Computed values

DFT-HSE06 run on cubic NiAg7 (Fm-3m, cubic) (remark: doubtful) finished: D(E) averaged from about 0.4 eV below to about 0.4 eV above E_F = 0.243 states/eV per atom